formula  symmetry  system  method  cell length a [Å]  c [Å]  density ρ [g cm⁻³]  mean nearest-neighbour (NN) spacing [Å]  shortest O–neighbor distance in the first coordination shell [Å]  maximum first-shell bond length around oxygen [Å]  measured
BaAl2B2O7  R32  +3% biaxial strain in the (0001) plane  DFT-PBEsol  5.167  23.75  2.947  1.580  1.384  1.686  unstrained BaAl2B2O7 (R32): a = 5.001, c = 24.387 Å (single crystal)